zero-bias junction of FE Hf0.5Zr0.5O2(001) (Pca2_1) with B-terminated TiB2(0001) on both sides, 8-cation-layer film, cation-ordered, TiB2 electrodes (AlB2 structure) strained to the film's lattice, monodomain, sharp interfaces, polarization referenced to the cubic fluorite phase | PBEsol with a finer k-mesh on r²SCAN+rVV10 geometries (remark: the same calculation in r2SCAN+rVV10 missed its lab check; includes any change in the interface's bonding) | change in the electron barrier on polarization switching (pointing away from the electrode minus toward it): -0.98 eV
a shorted capacitor of tetragonal (P4mm) PbTiO3 (001) between Au(001) electrodes, 17 cation planes thick, ending in PbO, fcc Au strained to fit the film, abrupt single-domain model | RPBE on r²SCAN+rVV10 geometries (remark: the same calculation in r2SCAN+rVV10 missed its lab check; the electrode is strained by up to 5.7%; includes any change in the interface's bonding) | change in the electron barrier on polarization switching (pointing away from the electrode minus toward it): 1.05 eV